## dimerized Si(100) (2×1) with a single Cl chemisorbed on every dimer atom, one impact of a neutral 5 eV F atom, incident along the normal, on a line that passes 1.91 Å from Si 1.2 Å below the top and 0.14 Å from Si 2.5 Å below the top, slab at 0 K, at the moment of the greatest force on the projectile
r²SCAN molecular dynamics results
remark: the total energy wasn't well conserved; one trajectory, not a mean
kinetic energy of the projectile: 0.78 eV